a-In-Ga-O (cation ratio In:Ga = 2:1), O atom (bonded to 2 In and 1 Ga at 1.83 to 2.14 Å), quenched structure 4, no defects
functional: HSE06 on r2SCAN geometries
remark: such values missed their lab check; a learned potential made the glass
nuclear quadrupole coupling constant C_Q of ¹⁷O: 5.76 MHz